KTl2Sc3F12 (R-3m) by r²SCAN → Bader partial charge averaged over K sites 0.91 e, Bader partial charge averaged over Tl sites 0.89 e, Bader partial charge averaged over Sc sites 2.25 e, Bader partial charge averaged over F sites -0.79 e
triclinic C4H10DyN3O12 (#2) by r2SCAN+rVV10 → compression modulus 25 GPa
tetragonal NaPuMoO4(SeO4) (#82) by HSE → calculated electronic band gap 2.67 eV
hexagonal CeNi5In (#194) by r²SCAN → average Bader volume per Ce atom 18.3 Å3, average Bader volume per Ni atom 12.9 Å3, average Bader volume per In atom 17.3 Å3
NaAg2Bi3S6 (C2/m) by HSE → calculated minimum direct band gap 1.94 eV, calculated E_g (with SOC) 0.88 eV, calculated E_g^dir (with SOC) 1.50 eV
Rb2PuCl6 (P63mc) by r2SCAN+rVV10 → energy above the hull (EAH) 0.0 meV/atom, E_coh 3.76 eV/atom, crystallographic density D_x 3.91 g/cm³, formation enthalpy with spin-orbit coupling -2.308 eV/atom
monoclinic FrPdTe (#12) by r2SCAN+rVV10 → Drude plasma energy ħΩ_p 2.71 eV, √⟨v_F²⟩ 5.90 ×10⁵ m/s, λ × ρ_0 41.6 ×10⁻¹⁶ Ω m², min. plasma freq. 0.22 eV, largest principal plasma frequency 4.37 eV, product of resistivity and electron mean free path along the most favourable axis 16.5 ×10⁻¹⁶ Ω m²
monoclinic RbBe2InCl6 (#15) by r2SCAN+rVV10 → electric field gradient V_zz at Rb 3.29 ×10²¹ V/m², Rb-site field-gradient asymmetry parameter 0.83, absolute value of the nuclear quadrupole coupling constant of rubidium 10.6 MHz, highest pure quadrupole resonance frequency of rubidium 5.88 MHz, electric field gradient V_zz at Be 0.97 ×10²¹ V/m², Be-site field-gradient asymmetry parameter 0.08